Calculated properties

[DFT (r2SCAN)] MnAu4Zn7 (space group P-1): DOS(E_F) = 0.27 per eV per atom
[DFT (r2SCAN)] monoclinic AuPd₆SbSr₂ (space group #12): DOS(E_F) = 0.36 per eV per atom
[DFT (r2SCAN)] rhombohedral Ba₂CaMg₉ (space group #166): DOS(E_F) = 0.73 per eV per atom
[r2SCAN+rVV10] triclinic Ir₂Nb₃Se₁₀ (space group #2): DOS(E_F) = 0.30 per eV per atom
[DFT (r2SCAN)] YGeS (space group P4/nmm): DOS(E_F) = 0.30 per eV per atom
[DFT (r2SCAN)] monoclinic La₂N₄Sr₃ (space group #12): DOS(E_F) = 0.092 per eV per atom
[DFT (r2SCAN)] AuGeTe (space group Pca21): DOS(E_F) = 0.48 per eV per atom
[r2SCAN+rVV10] Ca3LaSe4 (space group I4/mmm): DOS(E_F) = 0.25 per eV per atom